First-principles data

## Ga4PAsSb2 (Pm), +2.4% uniaxial strain along [100], other dimensions held
DFT (PBEsol) results
energy difference ΔE with respect to the unstrained lattice: 3.789 meV atom⁻¹
axial stress under uniaxial loading (tensile positive): 2.063 GPa

## wurtzite GaN (P63mc), -1.5% biaxial strain in the (11-20) plane
PBE+D3 results
energy difference ΔE with respect to the unstrained lattice: 6.187 meV atom⁻¹
average of the two in-plane principal stresses (tension taken as positive): -5.553 GPa

## magnesium iodide, nanosheet, in-plane uniaxial ε = +1.6%, ⊥ shortest lattice translation
DFT (PBEsol) results
energy difference ΔE with respect to the unstrained lattice: 1.062 meV atom⁻¹
uniaxial stress as force per unit width (positive for tension): 0.444 N/m

## Ti6ZnSn (P-6m2, no. 187), (11-20) plane strained biaxially by +1%, remaining dimensions unchanged
DFT (PBEsol) results
energy difference ΔE with respect to the unstrained lattice: 2.234 meV atom⁻¹
average of the two in-plane principal stresses (tension taken as positive): 2.740 GPa

## TaMoCo2 (Cmmm, no. 65), under +2.4% shear between [001] and [100]
DFT (PBE) results
energy difference ΔE with respect to the unstrained lattice: 0.608 meV atom⁻¹
shear stress: 0.571 GPa

## half-Heusler ScNiBi, biaxial ε_∥ = -2.4%, (001) plane
DFT (PBE) results
energy difference ΔE with respect to the unstrained lattice: 15.12 meV atom⁻¹
average of the two in-plane principal stresses (tension taken as positive): -5.049 GPa

## tungsten diselenide, nanosheet, in-plane strain: +1%, biaxial
GFN1-xTB (tight binding) results
energy difference ΔE with respect to the unstrained lattice: 2.369 meV atom⁻¹
avg. in-plane σ_2D (tension > 0): 1.186 N/m

## ZrSnO4 (P-3m1, no. 164), biaxial ε_∥ = -1.5%, (0001) plane
DFT (LDA) results
energy difference ΔE with respect to the unstrained lattice: 8.123 meV atom⁻¹
average of the two in-plane principal stresses (tension taken as positive): -6.813 GPa

## WMoS3Se, nanosheet, in-plane uniaxial ε = +1.6%, ⊥ shortest lattice translation, other dimensions kept constant
PET-OMAD-S (machine-learned potential) results
energy difference ΔE with respect to the unstrained lattice: 2.919 meV atom⁻¹
uniaxial stress as force per unit width (positive for tension): 1.982 N/m

## BaPtP (P213, no. 198), uniaxially strained by +3% along [111]
PET-OMAD-S (machine-learned potential) results
energy difference ΔE with respect to the unstrained lattice: 5.847 meV atom⁻¹
axial stress under uniaxial loading (tensile positive): 2.353 GPa

## Sr2Cl2BrI (R3m, no. 160), biaxial ε_∥ = +3.6%, (0001) plane
DFT (PBEsol) results
energy difference ΔE with respect to the unstrained lattice: 6.556 meV atom⁻¹
average of the two in-plane principal stresses (tension taken as positive): 0.830 GPa

## Ba4Zr3SnO12 (P4/mmm, no. 123), biaxial ε_∥ = +2%, (001) plane
DFT (r2SCAN) results
energy difference ΔE with respect to the unstrained lattice: 11.99 meV atom⁻¹
average of the two in-plane principal stresses (tension taken as positive): 6.268 GPa

## Mg2CdZnO4 (C2/m, no. 12), biaxial ε_∥ = +1%, (100) plane
DFT (PBEsol) results
energy difference ΔE with respect to the unstrained lattice: 1.879 meV atom⁻¹
average of the two in-plane principal stresses (tension taken as positive): 2.809 GPa

## boron nitride (Fmm2, no. 42), biaxial ε_∥ = +4.5%, (010) plane
DFT (LDA) results
energy difference ΔE with respect to the unstrained lattice: 110.5 meV atom⁻¹
average of the two in-plane principal stresses (tension taken as positive): 41.30 GPa

## In2NAs (R3m, no. 160), biaxial ε_∥ = -1.5%, (11-20) plane
PET-MAD-S 1.6 (machine-learned potential) results
energy difference ΔE with respect to the unstrained lattice: 4.416 meV atom⁻¹
average of the two in-plane principal stresses (tension taken as positive): -2.297 GPa

## GeSi5N8 (I-4, no. 82), uniaxially strained by +0.75% along [110]
DFT (LDA) results
energy difference ΔE with respect to the unstrained lattice: 0.608 meV atom⁻¹
axial stress under uniaxial loading (tensile positive): 2.804 GPa